Simulation summary

Q: What does PBEsol+DMFT give for D022 VPt3 (I4/mmm) (+2.4% biaxial strain in the (001) plane)?
A: The largest long-lived d-shell local moment in the paramagnetic state is 0.595 μB, the largest equal-time local magnetic moment of any d shell is 1.952 μB and the mass enhancement factor is 1.333.

Q: What does PBEsol+DMFT give for PdSi (Pm-3m) (pressurized to 3 GPa)?
A: The largest long-lived d-shell local moment in the paramagnetic state is 0.000 μB, the largest equal-time local magnetic moment of any d shell is 0.748 μB and the mass enhancement factor is 1.009.

Task: estimate the PBEsol+DMFT result for anti-CdI2-type Ti2O (P-3m1).
Answer: largest long-lived d-shell local moment in the paramagnetic state 0.067 μB, largest equal-time local magnetic moment of any d shell 1.575 μB and mass enhancement factor 1.225

Q: What does PBEsol+DMFT give for Co5Pd3 (Pmm2)?
A: The largest long-lived d-shell local moment in the paramagnetic state is 1.556 μB, the largest equal-time local magnetic moment of any d shell is 1.858 μB and the mass enhancement factor is 3.522.

Q: What does PBEsol+DMFT give for Nb2MoWS8 (Pmm2)?
A: The largest long-lived d-shell local moment in the paramagnetic state is 0.140 μB, the largest equal-time local magnetic moment of any d shell is 1.745 μB and the mass enhancement factor is 1.083.

Q: What does PBEsol+DMFT give for Hf2NbB6 (P6/mmm)?
A: The largest long-lived d-shell local moment in the paramagnetic state is 0.047 μB, the largest equal-time local magnetic moment of any d shell is 1.675 μB and the mass enhancement factor is 1.031.

Q: What does PBEsol+DMFT give for Co4Cu3 (I4/mmm) (-1% uniaxial strain along [100])?
A: The largest long-lived d-shell local moment in the paramagnetic state is 0.835 μB, the largest equal-time local magnetic moment of any d shell is 1.610 μB and the mass enhancement factor is 2.367.

Q: What does PBEsol+DMFT give for V7Co (Im-3m)?
A: The largest long-lived d-shell local moment in the paramagnetic state is 0.268 μB, the largest equal-time local magnetic moment of any d shell is 1.909 μB and the mass enhancement factor is 1.329.

Q: What does PBEsol+DMFT give for MnCo15 (Pm-3m)?
A: The largest long-lived d-shell local moment in the paramagnetic state is 3.273 μB and the largest equal-time local magnetic moment of any d shell is 3.510 μB.

Q: What does PBEsol+DMFT give for PdIn2Br4Cl2 (I4/mmm)?
A: The largest long-lived d-shell local moment in the paramagnetic state is 0.038 μB, the largest equal-time local magnetic moment of any d shell is 1.021 μB and the mass enhancement factor is 1.021.

Q: What does PBEsol+DMFT give for orthorhombic CaVO3 (Pnma) (pressurized to 4 GPa)?
A: The largest long-lived d-shell local moment in the paramagnetic state is 0.422 μB, the largest equal-time local magnetic moment of any d shell is 1.574 μB and the mass enhancement factor is 1.678.

Q: What does PBEsol+DMFT give for Ta2MoO6 (P-31m)?
A: The largest long-lived d-shell local moment in the paramagnetic state is 2.723 μB and the largest equal-time local magnetic moment of any d shell is 2.923 μB.

Q: What does PBEsol+DMFT give for Re3FePdNi3 (P4mm) (keeping the Co3FePdNi3 lattice)?
A: The largest long-lived d-shell local moment in the paramagnetic state is 2.150 μB and the largest equal-time local magnetic moment of any d shell is 2.546 μB.

Task: estimate the PBEsol+DMFT result for MoGa (I41/amd).
Answer: largest long-lived d-shell local moment in the paramagnetic state 0.155 μB, largest equal-time local magnetic moment of any d shell 1.790 μB and mass enhancement factor 1.167

Q: What does PBEsol+DMFT give for VCu8 (I4/mmm) (remark: not the ground state)?
A: The largest long-lived d-shell local moment in the paramagnetic state is 2.767 μB and the largest equal-time local magnetic moment of any d shell is 3.108 μB.

Q: What does PBEsol+DMFT give for K2VCl5Br (I4mm)?
A: The largest long-lived d-shell local moment in the paramagnetic state is 1.069 μB and the largest equal-time local magnetic moment of any d shell is 1.677 μB.